Q: What does PBEsol give for Hf2CrIr (P4/mmm)?
A: The bulk modulus is 184 GPa.

Q: What does MACE-MPA-0 (machine-learned potential) give for In5GaTe8 (I-4) (remark: without LO-TO splitting)?
A: The highest zone-center phonon frequency is 181 cm-1.

Task: estimate the PBEsol result for In₄Te₄Zr (P1̄).
Answer: lowest optical phonon at the zone centre (negative if imaginary) 25.71 cm⁻¹

Q: What does r2SCAN give for Ga₂N₄ScY (Pmm2)?
A: The onset of strong absorption (10 per μm) is 3.406 eV, the reflectance at 589 nm is 20.95 %, the refractive index at 589 nm is 2.688, the extinction coefficient at 589 nm is 0.000, the refractive index at 193 nm is 2.057 and the extinction coefficient at 193 nm is 1.641.

Q: What does PBEsol give for BiNaO₆SrTi (F4̄3m)?
A: The formation energy is -2.16 eV/atom.

Q: What does PET-OMAD-S (machine-learned potential) give for MgPt2Al (P4/mmm)?
A: The shear modulus (Hill average) is 64.01 GPa, the Young's modulus (Hill average) is 167.8 GPa, the elastic constant C11 is 235.2 GPa, the elastic constant C12 is 94.87 GPa, the elastic constant C13 is 117.5 GPa and the elastic constant C33 is 201.1 GPa.

Q: What does PBEsol+D3(BJ) give for krypton (Im3̄m)?
A: The volume is 46.8 Å³/atom.

Q: What does SevenNet-l3i5 (machine-learned potential) give for ScGa2AlN4 (I-4)?
A: The elastic constant C44 is 104.7 GPa, the Poisson's ratio (Hill average) is 0.304, the longitudinal speed of sound in a polycrystal is 7.510 km/s, the transverse speed of sound in a polycrystal is 3.983 km/s and the elastic Debye temperature is 576.3 K.